Task: estimate the PET-OMAD-S (machine-learned potential) result for TiCuPt (space group P63/mmc) (remark: without LO-TO splitting).
Answer: highest-frequency Γ mode without LO–TO splitting 262 1/cm

Q: What does r2SCAN+D3(BJ) give for Cl6Cu2Si (space group R3) (remark: without LO-TO splitting)?
A: The highest-frequency Γ mode without LO–TO splitting is 391 1/cm.